Relaxed structures from a DFT study of Pt on Si's site next to Se on Si's site in Si (Fd-3m)

They can include metastable forms and reference structures, such as a clean host or a free molecule. Learned potentials proposed many of the starting structures, and made any amorphous part.

A periodic cell (PtSeSi214, net moment 2 μB), relaxed in HSE06:
216
Lattice="16.3327 0 0 0 0 16.3327 0 -16.3327 0" pbc="T T T"
Si 11.522 -15.669 0.643
Si 6.141 -4.717 0.643
Si 0.681 -15.653 0.68
Si 6.113 -15.64 0.674
Si 3.398 -12.925 0.679
Si 8.841 -12.937 0.675
Si 14.289 -12.934 0.677
Si 0.687 -10.214 0.678
Si 6.125 -10.208 0.68
Si 11.57 -10.216 0.679
Si 3.406 -7.483 0.677
Si 8.85 -7.497 0.683
Si 14.32 -7.514 0.676
Si 11.674 -4.868 0.656
Si 0.689 -4.764 0.679
Pt 8.894 -2.089 0.728
Si 3.409 -2.036 0.675
Si 14.302 -2.045 0.683
Si 7.501 -0.695 1.94
Si 4.758 -14.285 2.033
Si 10.202 -14.302 2.035
Si 15.645 -14.298 2.038
Si 2.043 -11.57 2.041
Si 7.485 -11.574 2.038
Si 12.93 -11.576 2.042
Si 10.209 -8.86 2.043
Si 15.669 -8.864 2.049
Si 4.771 -8.84 2.038
Si 2.049 -6.125 2.042
Si 7.485 -6.106 2.003
Si 4.775 -3.396 2.035
Si 15.665 -3.404 2.043
Si 2.047 -0.68 2.038
Si 12.912 -0.679 2.003
Si 12.985 -6.18 2.077
Se 10.338 -3.532 2.171
Si 3.408 -15.652 3.399
Si 8.81 -15.669 3.356
Si 14.277 -15.665 3.401
Si 0.68 -12.938 3.401
Si 6.125 -12.936 3.399
Si 11.561 -12.938 3.394
Si 3.41 -10.207 3.402
Si 8.845 -10.216 3.403
Si 14.297 -10.22 3.403
Si 0.693 -7.491 3.403
Si 6.138 -7.471 3.401
Si 11.578 -7.518 3.412
Si 3.411 -4.755 3.394
Si 14.323 -4.773 3.412
Si 0.689 -2.04 3.403
Si 6.141 -2.004 3.356
Si 8.822 -4.868 3.507
Si 11.674 -2.017 3.507
Si 7.485 -3.364 4.745
Si 10.169 -0.679 4.745
Si 2.045 -14.295 4.761
Si 7.491 -14.297 4.757
Si 12.925 -14.293 4.758
Si 4.768 -11.572 4.761
Si 10.209 -11.576 4.763
Si 15.656 -11.578 4.766
Si 2.05 -8.851 4.766
Si 12.943 -8.866 4.776
Si 7.489 -8.848 4.76
Si 10.244 -6.18 4.818
Si 4.766 -6.119 4.758
Si 15.671 -6.137 4.776
Si 2.049 -3.403 4.763
Si 12.985 -3.438 4.818
Si 4.769 -0.686 4.757
Si 15.654 -0.683 4.76
Si 0.681 -15.653 6.122
Si 6.124 -15.651 6.116
Si 11.568 -15.665 6.11
Si 3.404 -12.931 6.122
Si 8.844 -12.934 6.122
Si 14.291 -12.938 6.124
Si 0.684 -10.212 6.125
Si 6.125 -10.209 6.122
Si 11.57 -10.22 6.13
Si 3.41 -7.485 6.124
Si 14.298 -7.492 6.131
Si 0.693 -4.764 6.13
Si 6.138 -4.762 6.11
Si 3.406 -2.038 6.122
Si 8.85 -2.045 6.135
Si 8.843 -7.514 6.153
Si 11.578 -4.773 6.156
Si 14.32 -2.037 6.153
Si 4.765 -14.292 7.481
Si 10.205 -14.299 7.478
Si 15.652 -14.295 7.486
Si 2.044 -11.572 7.486
Si 7.488 -11.569 7.483
Si 12.933 -11.578 7.489
Si 10.216 -8.864 7.503
Si 15.658 -8.853 7.491
Si 4.768 -8.847 7.486
Si 2.05 -6.127 7.49
Si 7.489 -6.122 7.487
Si 12.943 -6.137 7.504
Si 4.771 -3.4 7.478
Si 10.209 -3.404 7.498
Si 15.669 -3.41 7.503
Si 2.041 -0.683 7.483
Si 7.481 -0.676 7.485
Si 12.927 -0.683 7.487
Si 3.4 -15.651 8.841
Si 8.846 -15.653 8.847
Si 14.289 -15.653 8.847
Si 0.68 -12.931 8.846
Si 6.123 -12.928 8.841
Si 11.568 -12.938 8.846
Si 3.404 -10.207 8.846
Si 6.125 -7.483 8.847
Si 3.41 -4.763 8.846
Si 6.125 -2.041 8.847
Si 8.845 -10.214 8.853
Si 14.291 -10.212 8.85
Si 0.684 -7.486 8.85
Si 11.57 -7.491 8.859
Si 8.845 -4.764 8.855
Si 14.297 -4.764 8.859
Si 0.687 -2.039 8.853
Si 11.57 -2.04 8.855
Si 2.04 -14.291 10.206
Si 7.483 -14.286 10.203
Si 12.928 -14.295 10.211
Si 4.764 -11.567 10.206
Si 10.208 -11.57 10.209
Si 15.652 -11.571 10.21
Si 12.933 -8.851 10.216
Si 2.044 -8.847 10.21
Si 7.488 -8.845 10.208
Si 4.768 -6.122 10.211
Si 10.209 -6.125 10.215
Si 15.656 -6.127 10.216
Si 2.043 -3.403 10.209
Si 7.485 -3.399 10.213
Si 12.93 -3.403 10.215
Si 4.759 -0.678 10.203
Si 10.204 -0.68 10.213
Si 15.65 -0.683 10.207
Si 0.675 -15.651 11.566
Si 11.566 -15.652 11.574
Si 6.12 -15.647 11.561
Si 3.4 -12.927 11.566
Si 8.845 -12.925 11.564
Si 14.288 -12.931 11.57
Si 0.68 -10.207 11.57
Si 6.123 -10.203 11.566
Si 11.568 -10.207 11.577
Si 3.404 -7.483 11.57
Si 8.844 -7.483 11.572
Si 14.291 -7.485 11.576
Si 0.68 -4.763 11.577
Si 6.125 -4.76 11.574
Si 11.561 -4.755 11.577
Si 3.398 -2.04 11.564
Si 8.841 -2.036 11.575
Si 14.289 -2.038 11.572
Si 4.76 -14.287 12.926
Si 10.2 -14.285 12.924
Si 15.648 -14.292 12.931
Si 2.04 -11.567 12.93
Si 7.483 -11.564 12.925
Si 12.928 -11.572 12.934
Si 4.765 -8.843 12.931
Si 10.205 -8.84 12.937
Si 15.652 -8.847 12.934
Si 2.045 -6.122 12.934
Si 7.491 -6.118 12.935
Si 12.925 -6.119 12.932
Si 4.758 -3.394 12.924
Si 10.202 -3.396 12.941
Si 15.645 -3.4 12.937
Si 2.037 -0.678 12.925
Si 7.474 -0.669 12.926
Si 12.923 -0.686 12.935
Si 14.283 -15.651 14.29
Si 3.395 -15.647 14.286
Si 8.841 -15.64 14.279
Si 0.675 -12.928 14.289
Si 6.12 -12.922 14.286
Si 11.566 -12.936 14.291
Si 3.4 -10.203 14.289
Si 8.846 -10.208 14.292
Si 14.289 -10.209 14.292
Si 0.681 -7.483 14.292
Si 6.124 -7.477 14.29
Si 11.568 -7.471 14.304
Si 3.408 -4.76 14.291
Si 14.277 -4.762 14.304
Si 8.81 -4.717 14.307
Si 0.681 -2.041 14.291
Si 6.113 -2.035 14.279
Si 11.522 -2.004 14.307
Si 2.037 -14.286 15.649
Si 7.474 -14.287 15.64
Si 4.759 -11.564 15.649
Si 7.481 -8.846 15.648
Si 4.76 -0.669 15.64
Si 15.652 -0.676 15.648
Si 12.923 -14.297 15.657
Si 10.204 -11.574 15.651
Si 15.65 -11.569 15.654
Si 2.041 -8.845 15.654
Si 12.927 -8.848 15.655
Si 4.769 -6.118 15.657
Si 10.169 -6.106 15.651
Si 15.654 -6.122 15.655
Si 2.047 -3.399 15.651
Si 12.912 -3.364 15.651
Si 7.501 -3.302 15.667
Si 10.107 -0.695 15.666

A periodic cell (PtSeSi214, charge +1, net moment 1 μB), relaxed in HSE06:
216
Lattice="16.3327 0 0 0 0 16.3327 0 -16.3327 0" pbc="T T T"
Si 0.807 -4.792 0.554
Si 14.263 -1.931 0.557
Si 11.58 -15.667 0.679
Si 0.691 -15.617 0.67
Si 6.137 -15.639 0.678
Si 3.404 -12.911 0.682
Si 8.856 -12.931 0.682
Si 14.289 -12.92 0.682
Si 0.668 -10.188 0.694
Si 6.121 -10.203 0.683
Si 11.568 -10.2 0.689
Si 3.39 -7.475 0.681
Si 8.844 -7.488 0.683
Si 14.262 -7.429 0.75
Si 6.131 -4.764 0.678
Si 11.548 -4.781 0.689
Si 3.442 -2.027 0.668
Si 8.843 -2.041 0.68
Se 15.802 -3.261 1.892
Si 4.779 -14.269 2.033
Si 10.219 -14.3 2.044
Si 15.654 -14.278 2.04
Si 2.035 -11.555 2.044
Si 7.486 -11.57 2.041
Si 12.929 -11.563 2.047
Si 10.191 -8.858 2.047
Si 4.754 -8.84 2.046
Si 7.483 -6.129 2.044
Si 4.779 -3.398 2.038
Si 10.194 -3.411 2.034
Si 7.489 -0.676 2.039
Si 2.104 -0.621 2
Si 15.636 -8.823 2.057
Si 2.031 -6.116 2.075
Si 12.859 -6.076 2.14
Si 12.937 -0.7 2.07
Pt 14.362 -4.751 3.331
Si 8.867 -15.671 3.402
Si 3.433 -15.621 3.407
Si 14.296 -15.644 3.397
Si 0.679 -12.92 3.405
Si 6.132 -12.924 3.406
Si 11.571 -12.931 3.404
Si 3.383 -10.189 3.408
Si 8.838 -10.217 3.408
Si 14.282 -10.199 3.412
Si 6.122 -7.488 3.405
Si 11.533 -7.504 3.422
Si 0.61 -7.428 3.431
Si 3.421 -4.758 3.4
Si 8.842 -4.773 3.408
Si 11.61 -2.129 3.406
Si 6.133 -2.038 3.404
Si 0.804 -1.931 3.43
Si 12.948 -3.584 4.746
Si 2.037 -14.29 4.759
Si 7.496 -14.302 4.76
Si 12.929 -14.294 4.765
Si 4.752 -11.565 4.762
Si 10.205 -11.575 4.767
Si 15.647 -11.563 4.765
Si 7.473 -8.859 4.768
Si 2.013 -8.815 4.767
Si 12.917 -8.848 4.777
Si 10.175 -6.15 4.78
Si 4.765 -6.13 4.769
Si 15.553 -6.075 4.835
Si 2.038 -3.436 4.767
Si 7.486 -3.407 4.764
Si 4.769 -0.679 4.76
Si 10.239 -0.718 4.755
Si 15.623 -0.7 4.757
Si 0.682 -15.667 6.114
Si 6.131 -15.654 6.123
Si 11.577 -15.672 6.117
Si 3.398 -12.931 6.124
Si 8.849 -12.94 6.125
Si 14.29 -12.931 6.123
Si 0.672 -10.2 6.126
Si 6.116 -10.218 6.129
Si 11.563 -10.216 6.131
Si 3.398 -7.485 6.129
Si 8.823 -7.503 6.139
Si 0.672 -4.781 6.146
Si 6.124 -4.765 6.126
Si 11.546 -4.815 6.148
Si 8.856 -2.053 6.12
Si 14.288 -2.129 6.084
Si 3.397 -2.037 6.117
Si 14.272 -7.505 6.161
Si 4.767 -14.291 7.48
Si 10.214 -14.305 7.48
Si 15.65 -14.3 7.475
Si 2.039 -11.565 7.481
Si 7.486 -11.577 7.485
Si 12.927 -11.575 7.489
Si 4.759 -8.852 7.487
Si 10.2 -8.856 7.494
Si 15.647 -8.858 7.503
Si 12.914 -6.151 7.519
Si 2.052 -6.128 7.501
Si 7.474 -6.131 7.494
Si 4.76 -3.405 7.48
Si 10.205 -3.413 7.489
Si 15.659 -3.411 7.5
Si 2.04 -0.684 7.485
Si 7.495 -0.684 7.478
Si 12.939 -0.718 7.455
Si 3.406 -15.65 8.839
Si 8.851 -15.657 8.843
Si 14.292 -15.672 8.826
Si 0.679 -12.931 8.838
Si 6.125 -12.933 8.847
Si 11.569 -12.94 8.845
Si 3.398 -10.209 8.848
Si 0.678 -7.488 8.85
Si 8.846 -4.774 8.848
Si 11.574 -2.053 8.838
Si 6.13 -2.042 8.837
Si 8.842 -10.217 8.851
Si 14.286 -10.217 8.856
Si 6.116 -7.491 8.853
Si 11.554 -7.503 8.871
Si 3.409 -4.762 8.853
Si 14.286 -4.773 8.851
Si 0.681 -2.04 8.851
Si 2.046 -14.284 10.197
Si 7.49 -14.293 10.204
Si 12.934 -14.302 10.198
Si 4.765 -11.568 10.206
Si 10.209 -11.577 10.208
Si 15.653 -11.57 10.208
Si 7.483 -8.851 10.21
Si 12.926 -8.859 10.221
Si 2.039 -8.846 10.21
Si 4.763 -6.125 10.213
Si 10.2 -6.131 10.219
Si 15.65 -6.129 10.211
Si 2.046 -3.401 10.207
Si 7.492 -3.403 10.202
Si 12.93 -3.407 10.208
Si 4.772 -0.677 10.196
Si 10.216 -0.684 10.199
Si 15.655 -0.676 10.205
Si 6.13 -15.651 11.564
Si 11.571 -15.654 11.563
Si 0.683 -15.639 11.557
Si 3.403 -12.925 11.566
Si 8.847 -12.933 11.569
Si 14.288 -12.925 11.562
Si 0.678 -10.203 11.573
Si 6.123 -10.208 11.571
Si 11.565 -10.218 11.578
Si 3.399 -7.486 11.572
Si 8.841 -7.491 11.578
Si 14.289 -7.488 11.572
Si 0.683 -4.764 11.563
Si 6.135 -4.765 11.559
Si 11.568 -4.765 11.569
Si 3.412 -2.037 11.556
Si 8.857 -2.042 11.564
Si 14.29 -2.038 11.561
Si 4.771 -14.284 12.923
Si 10.214 -14.291 12.927
Si 15.661 -14.269 12.915
Si 2.044 -11.56 12.928
Si 7.488 -11.568 12.929
Si 12.932 -11.565 12.942
Si 10.207 -8.852 12.934
Si 4.762 -8.844 12.931
Si 15.648 -8.84 12.94
Si 2.039 -6.12 12.93
Si 7.48 -6.125 12.931
Si 12.925 -6.13 12.929
Si 4.785 -3.392 12.909
Si 10.213 -3.405 12.933
Si 15.655 -3.398 12.914
Si 2.058 -0.661 12.907
Si 7.498 -0.677 12.922
Si 12.933 -0.679 12.925
Si 8.855 -15.65 14.288
Si 3.409 -15.64 14.285
Si 14.287 -15.621 14.261
Si 0.679 -12.911 14.29
Si 6.128 -12.925 14.29
Si 11.569 -12.931 14.296
Si 3.401 -10.2 14.293
Si 8.845 -10.209 14.296
Si 14.286 -10.189 14.31
Si 0.68 -7.475 14.304
Si 6.122 -7.486 14.295
Si 11.564 -7.485 14.295
Si 3.436 -4.767 14.258
Si 8.841 -4.762 14.285
Si 14.294 -4.758 14.273
Si 0.693 -2.027 14.252
Si 6.138 -2.037 14.282
Si 11.577 -2.037 14.297
Si 2.053 -14.267 15.641
Si 7.497 -14.284 15.647
Si 4.766 -11.56 15.65
Si 10.193 -6.128 15.642
Si 2.107 -3.354 15.587
Si 7.487 -3.401 15.648
Si 4.786 -0.662 15.636
Si 15.694 -0.621 15.59
Si 12.935 -14.29 15.656
Si 10.213 -11.565 15.655
Si 15.65 -11.555 15.659
Si 2.035 -8.843 15.659
Si 7.484 -8.846 15.655
Si 12.927 -8.816 15.68
Si 4.764 -6.12 15.655
Si 15.619 -6.116 15.662
Si 12.927 -3.436 15.655
Si 10.209 -0.684 15.654

A periodic cell (PtSeSi214, charge +2), relaxed in HSE06:
216
Lattice="16.3327 0 0 0 0 16.3327 0 -16.3327 0" pbc="T T T"
Si 0.677 -4.728 0.615
Si 3.367 -2.038 0.615
Si 6.125 -15.652 0.681
Si 11.525 -15.637 0.696
Si 3.395 -12.939 0.686
Si 8.829 -12.919 0.684
Si 14.275 -12.886 0.696
Si 0.681 -10.2 0.683
Si 6.116 -10.207 0.678
Si 11.558 -10.191 0.684
Si 3.401 -7.482 0.669
Si 8.846 -7.477 0.678
Si 14.291 -7.486 0.681
Si 6.12 -4.762 0.669
Si 11.577 -4.756 0.686
Si 8.839 -2.043 0.683
Si 0.712 -15.515 0.818
Si 14.154 -2.074 0.818
Si 4.762 -14.294 2.039
Si 2.036 -11.567 2.041
Si 7.473 -11.561 2.046
Si 4.758 -8.843 2.038
Si 10.2 -8.835 2.046
Si 15.651 -8.841 2.042
Si 2.045 -6.099 2.012
Si 7.481 -6.12 2.038
Si 12.933 -6.123 2.039
Si 4.738 -3.407 2.012
Si 10.205 -3.397 2.041
Si 15.678 -3.393 2.037
Si 2.032 -0.706 2.037
Si 7.48 -0.68 2.042
Si 10.18 -14.273 2.06
Si 15.6 -14.221 2.112
Si 12.911 -11.542 2.06
Si 12.859 -0.628 2.112
Si 3.395 -15.647 3.394
Si 8.829 -15.649 3.413
Si 14.275 -15.637 3.447
Si 0.684 -12.895 3.438
Si 6.116 -12.928 3.405
Si 11.558 -12.92 3.413
Si 3.401 -10.207 3.398
Si 8.842 -10.203 3.404
Si 14.288 -10.191 3.413
Si 0.679 -7.467 3.384
Si 6.125 -7.486 3.396
Si 11.566 -7.478 3.405
Si 3.399 -4.76 3.392
Si 8.846 -4.763 3.398
Si 14.286 -4.756 3.394
Si 0.674 -2.036 3.422
Si 6.106 -2.04 3.384
Si 11.533 -2.045 3.438
Si 2.036 -14.292 4.766
Si 7.473 -14.287 4.772
Si 12.911 -14.273 4.791
Si 4.757 -11.568 4.765
Si 10.199 -11.561 4.772
Si 15.641 -11.547 4.786
Si 2.04 -8.841 4.751
Si 7.483 -8.844 4.764
Si 12.925 -8.835 4.772
Si 4.764 -6.126 4.753
Si 10.207 -6.119 4.765
Si 15.655 -6.117 4.756
Si 2.044 -3.406 4.764
Si 7.48 -3.401 4.751
Si 12.931 -3.397 4.766
Si 4.756 -0.683 4.756
Si 10.185 -0.67 4.786
Si 15.647 -0.675 4.781
Si 6.116 -15.655 6.126
Si 0.681 -15.65 6.133
Si 11.558 -15.649 6.142
Si 3.401 -12.935 6.126
Si 8.842 -12.929 6.13
Si 14.288 -12.919 6.142
Si 0.683 -10.199 6.134
Si 6.125 -10.211 6.122
Si 11.568 -10.203 6.13
Si 3.407 -7.493 6.112
Si 8.849 -7.486 6.122
Si 14.294 -7.477 6.126
Si 0.683 -4.766 6.122
Si 6.131 -4.768 6.112
Si 11.573 -4.763 6.126
Si 3.404 -2.044 6.122
Si 8.838 -2.045 6.134
Si 14.288 -2.043 6.133
Si 4.758 -14.295 7.49
Si 10.2 -14.287 7.498
Si 15.651 -14.291 7.492
Si 2.04 -11.582 7.492
Si 7.483 -11.569 7.488
Si 12.925 -11.561 7.498
Si 4.765 -8.853 7.48
Si 10.208 -8.844 7.488
Si 15.652 -8.844 7.489
Si 2.047 -6.136 7.47
Si 7.491 -6.126 7.48
Si 12.933 -6.12 7.49
Si 4.775 -3.408 7.47
Si 10.221 -3.401 7.492
Si 15.656 -3.405 7.483
Si 2.044 -0.685 7.483
Si 7.483 -0.681 7.489
Si 12.929 -0.68 7.492
Si 14.291 -15.652 8.847
Si 6.125 -12.937 8.847
Si 3.407 -10.221 8.84
Si 8.849 -10.211 8.847
Si 0.692 -7.494 8.839
Si 6.134 -7.495 8.837
Si 11.575 -7.486 8.847
Si 3.424 -4.785 8.817
Si 8.86 -4.768 8.84
Si 0.69 -2.052 8.84
Si 6.132 -2.054 8.839
Si 3.401 -15.663 8.851
Si 8.846 -15.655 8.856
Si 0.679 -12.949 8.866
Si 11.566 -12.928 8.855
Si 14.294 -10.207 8.856
Si 14.302 -4.762 8.851
Si 11.588 -2.04 8.866
Si 2.045 -14.321 10.234
Si 7.481 -14.295 10.213
Si 12.933 -14.294 10.21
Si 4.765 -11.58 10.207
Si 10.207 -11.568 10.214
Si 15.655 -11.577 10.216
Si 2.047 -8.863 10.197
Si 7.491 -8.853 10.207
Si 12.933 -8.843 10.213
Si 4.776 -6.138 10.195
Si 10.218 -6.126 10.207
Si 15.657 -6.139 10.194
Si 2.067 -3.428 10.167
Si 7.501 -3.408 10.197
Si 12.959 -3.407 10.234
Si 4.778 -0.686 10.194
Si 10.215 -0.683 10.216
Si 15.658 -0.687 10.195
Si 3.424 -7.516 11.548
Si 0.735 -4.803 11.53
Si 6.154 -4.785 11.548
Si 3.442 -2.096 11.53
Si 0.677 -15.718 11.605
Si 6.12 -15.663 11.571
Si 11.577 -15.647 11.577
Si 3.399 -12.941 11.573
Si 8.846 -12.935 11.57
Si 14.286 -12.939 11.577
Si 0.683 -10.211 11.567
Si 6.131 -10.221 11.565
Si 11.573 -10.207 11.57
Si 8.86 -7.493 11.565
Si 14.302 -7.482 11.571
Si 11.579 -4.76 11.573
Si 8.85 -2.044 11.567
Si 14.357 -2.038 11.605
Si 4.738 -14.321 12.926
Si 10.205 -14.292 12.936
Si 15.678 -14.296 12.94
Si 2.044 -11.569 12.927
Si 7.48 -11.582 12.932
Si 12.931 -11.567 12.936
Si 4.775 -8.863 12.925
Si 10.221 -8.841 12.932
Si 15.656 -8.85 12.928
Si 2.067 -6.166 12.905
Si 7.501 -6.136 12.925
Si 12.959 -6.099 12.926
Si 4.805 -3.428 12.905
Si 10.207 -3.406 12.927
Si 15.806 -3.419 12.914
Si 2.057 -0.834 12.914
Si 7.488 -0.685 12.928
Si 12.934 -0.706 12.94
Si 3.442 -4.803 14.237
Si 3.367 -15.718 14.295
Si 8.839 -15.65 14.29
Si 14.153 -15.515 14.259
Si 0.674 -12.911 14.297
Si 6.106 -12.949 14.293
Si 11.533 -12.895 14.288
Si 3.404 -10.211 14.289
Si 8.838 -10.199 14.288
Si 14.288 -10.2 14.29
Si 0.69 -7.493 14.281
Si 6.132 -7.494 14.279
Si 11.588 -7.467 14.293
Si 8.85 -4.766 14.289
Si 14.357 -4.728 14.295
Si 6.132 -2.052 14.281
Si 11.55 -2.036 14.297
Pt 0.61 -1.971 14.362
Si 2.057 -3.419 15.499
Si 2.032 -14.296 15.627
Si 4.756 -11.577 15.65
Si 2.044 -8.85 15.648
Si 4.778 -6.139 15.647
Si 10.215 -6.117 15.65
Si 15.658 -6.138 15.646
Si 7.488 -3.405 15.648
Si 12.934 -3.393 15.627
Si 4.777 -0.687 15.646
Si 7.48 -14.291 15.653
Si 12.859 -14.221 15.705
Si 15.647 -11.552 15.658
Si 10.185 -11.547 15.663
Si 7.483 -8.844 15.652
Si 12.929 -8.841 15.653
Si 10.191 -0.675 15.658
Se 15.484 -0.513 15.82

A periodic cell (PtSeSi214, charge +2), relaxed in HSE06:
216
Lattice="16.3327 0 0 0 0 16.3327 0 -16.3327 0" pbc="T T T"
Si 0.819 -4.796 0.541
Si 14.26 -1.905 0.542
Si 11.578 -15.661 0.674
Si 0.697 -15.608 0.664
Si 6.143 -15.641 0.676
Si 3.414 -12.913 0.676
Si 8.857 -12.929 0.682
Si 14.291 -12.922 0.677
Si 0.681 -10.208 0.679
Si 6.127 -10.199 0.682
Si 11.572 -10.204 0.69
Si 3.395 -7.478 0.674
Si 8.852 -7.484 0.69
Si 14.295 -7.45 0.745
Si 6.133 -4.765 0.677
Si 11.605 -4.76 0.745
Si 3.447 -2.026 0.664
Si 8.848 -2.041 0.679
Se 15.821 -3.235 1.871
Si 4.787 -14.269 2.029
Si 10.217 -14.299 2.043
Si 15.658 -14.274 2.035
Si 2.043 -11.563 2.04
Si 7.49 -11.566 2.04
Si 12.928 -11.572 2.044
Si 10.195 -8.861 2.046
Si 15.646 -8.86 2.047
Si 4.757 -8.839 2.043
Si 7.484 -6.127 2.044
Si 4.781 -3.397 2.035
Si 10.195 -3.409 2.047
Si 7.492 -0.68 2.04
Si 2.113 -0.61 1.988
Si 2.038 -6.115 2.066
Si 12.941 -0.685 2.066
Si 12.915 -6.14 2.194
Pt 14.362 -4.693 3.331
Si 8.866 -15.671 3.4
Si 3.439 -15.617 3.405
Si 14.298 -15.633 3.395
Si 0.684 -12.922 3.402
Si 6.134 -12.921 3.404
Si 11.568 -12.933 3.404
Si 3.384 -10.189 3.4
Si 8.84 -10.216 3.413
Si 14.282 -10.215 3.411
Si 0.616 -7.45 3.398
Si 6.122 -7.488 3.404
Si 3.422 -4.758 3.395
Si 8.84 -4.774 3.411
Si 11.605 -2.108 3.398
Si 6.133 -2.039 3.402
Si 0.818 -1.905 3.433
Si 11.531 -7.525 3.455
Si 2.041 -14.289 4.757
Si 7.492 -14.304 4.761
Si 12.928 -14.291 4.765
Si 4.751 -11.563 4.761
Si 10.197 -11.585 4.768
Si 15.649 -11.572 4.765
Si 7.471 -8.858 4.768
Si 12.906 -8.888 4.787
Si 2.013 -8.821 4.766
Si 10.167 -6.15 4.788
Si 4.765 -6.128 4.765
Si 15.499 -6.14 4.778
Si 12.914 -3.557 4.779
Si 2.038 -3.428 4.753
Si 7.484 -3.407 4.765
Si 4.767 -0.681 4.757
Si 10.234 -0.71 4.766
Si 15.627 -0.685 4.753
Si 0.686 -15.661 6.115
Si 6.127 -15.657 6.122
Si 11.574 -15.663 6.12
Si 3.399 -12.929 6.122
Si 8.841 -12.943 6.128
Si 14.289 -12.933 6.125
Si 0.67 -10.204 6.122
Si 6.112 -10.215 6.128
Si 11.548 -10.238 6.145
Si 3.393 -7.482 6.12
Si 8.818 -7.507 6.145
Si 0.616 -4.76 6.088
Si 6.122 -4.766 6.125
Si 8.852 -2.053 6.122
Si 14.295 -2.107 6.088
Si 3.395 -2.037 6.116
Si 14.238 -7.525 6.162
Si 11.53 -4.818 6.163
Si 4.766 -14.29 7.478
Si 10.208 -14.302 7.485
Si 15.65 -14.299 7.476
Si 2.039 -11.565 7.479
Si 7.481 -11.575 7.486
Si 12.925 -11.585 7.496
Si 10.196 -8.86 7.497
Si 15.647 -8.861 7.499
Si 4.754 -8.848 7.485
Si 12.905 -6.15 7.526
Si 2.013 -6.129 7.459
Si 7.471 -6.13 7.496
Si 4.757 -3.405 7.476
Si 10.194 -3.408 7.499
Si 15.646 -3.409 7.498
Si 2.04 -0.683 7.483
Si 7.491 -0.684 7.479
Si 12.927 -0.71 7.459
Si 8.848 -15.659 8.846
Si 14.293 -15.671 8.827
Si 3.406 -15.65 8.837
Si 0.679 -12.929 8.837
Si 6.123 -12.933 8.846
Si 3.397 -10.208 8.846
Si 0.67 -7.484 8.842
Si 3.384 -4.762 8.827
Si 11.571 -2.053 8.842
Si 0.681 -2.041 8.846
Si 6.126 -2.044 8.837
Si 11.565 -12.943 8.852
Si 8.838 -10.218 8.855
Si 14.28 -10.216 8.853
Si 6.112 -7.49 8.852
Si 11.548 -7.507 8.875
Si 8.84 -4.776 8.853
Si 14.282 -4.774 8.853
Si 2.047 -14.283 10.194
Si 7.489 -14.291 10.204
Si 12.933 -14.304 10.201
Si 4.764 -11.566 10.204
Si 10.207 -11.575 10.212
Si 15.653 -11.566 10.204
Si 12.925 -8.858 10.222
Si 2.039 -8.842 10.202
Si 7.481 -8.848 10.212
Si 4.751 -6.123 10.201
Si 10.197 -6.13 10.222
Si 15.649 -6.127 10.209
Si 2.043 -3.402 10.201
Si 7.489 -3.403 10.204
Si 12.928 -3.407 10.209
Si 4.772 -0.676 10.194
Si 10.214 -0.684 10.203
Si 15.654 -0.68 10.201
Si 6.13 -15.651 11.563
Si 11.571 -15.657 11.567
Si 0.684 -15.641 11.55
Si 3.405 -12.925 11.563
Si 8.847 -12.933 11.57
Si 14.289 -12.921 11.559
Si 0.679 -10.199 11.567
Si 6.123 -10.208 11.57
Si 11.565 -10.215 11.581
Si 3.399 -7.485 11.567
Si 8.841 -7.49 11.581
Si 14.289 -7.488 11.571
Si 0.684 -4.765 11.56
Si 6.134 -4.767 11.559
Si 11.568 -4.766 11.571
Si 3.414 -2.039 11.55
Si 8.856 -2.044 11.567
Si 14.291 -2.039 11.56
Si 4.773 -14.283 12.92
Si 10.215 -14.29 12.928
Si 15.664 -14.269 12.906
Si 2.047 -11.557 12.921
Si 7.489 -11.566 12.929
Si 12.933 -11.563 12.942
Si 4.766 -8.841 12.928
Si 10.208 -8.848 12.939
Si 15.65 -8.839 12.936
Si 2.041 -6.119 12.926
Si 7.492 -6.123 12.942
Si 12.928 -6.128 12.928
Si 4.787 -3.392 12.906
Si 10.217 -3.405 12.936
Si 15.658 -3.397 12.912
Si 2.061 -0.662 12.901
Si 7.499 -0.676 12.921
Si 12.936 -0.681 12.926
Si 0.697 -2.026 14.246
Si 3.414 -15.642 14.279
Si 8.856 -15.65 14.287
Si 14.288 -15.617 14.254
Si 0.684 -12.913 14.279
Si 6.131 -12.925 14.288
Si 11.571 -12.929 14.294
Si 3.406 -10.2 14.287
Si 8.848 -10.208 14.296
Si 14.293 -10.189 14.309
Si 0.686 -7.478 14.298
Si 6.127 -7.485 14.294
Si 11.574 -7.482 14.3
Si 3.439 -4.767 14.254
Si 8.866 -4.762 14.309
Si 14.298 -4.758 14.271
Si 6.143 -2.039 14.279
Si 11.578 -2.037 14.298
Si 2.061 -14.264 15.632
Si 7.499 -14.283 15.646
Si 4.772 -11.557 15.646
Si 2.113 -3.351 15.58
Si 4.792 -0.662 15.632
Si 15.705 -0.61 15.58
Si 12.936 -14.289 15.652
Si 10.214 -11.565 15.654
Si 15.654 -11.563 15.65
Si 2.04 -8.845 15.654
Si 7.491 -8.842 15.654
Si 12.927 -8.821 15.68
Si 4.767 -6.119 15.652
Si 10.234 -6.129 15.68
Si 15.627 -6.115 15.655
Si 7.492 -3.402 15.65
Si 12.94 -3.428 15.655
Si 10.21 -0.683 15.654
